Calculated properties

With RPBE//rev-vdW-DF2, we obtain for Al(CH3)2_ads + MoO2Cl2_ads → Al(CH3)2Cl_ads + MoO2Cl_ads over Mo(111) (remark: a lower minimum lies just before the saddle) an E_act vs. separately adsorbed reactants of 0.09 eV.

Calculations on chromium incorporated on the silicon sublattice (Cr_{Si}) in alpha-quartz silicon dioxide (P3_221, no. 154) (net magnetization 1 μB (q = +1), 2 μB (q = 0)) with DD-r2SCAN + one-dimensional multiphonon theory with HSE06 coupling (remark: from an extrapolated curve; depends on where the coupling is taken; such values missed their lab check badly, and real capture can be far faster) yield a σp (direct multiphonon, 300 K, q = 0) of 1.5e-17 cm².